DFT results

When fluorine on nitrogen's site in a stack of monoclinic HfO$_2$(010) sandwiched between TiN(001) electrodes with 3.7 more oxygen atoms per nm² (in the electrode's outer plane at interface 1, at a site bonded to 5 Ti, 9.4×10¹³ per cm²) is calculated with HSE (remark: one site in one model; not checked against measurements), the formation energy at the electrode's Fermi level (against F2 molecules and N2 molecules) is -1.98 eV.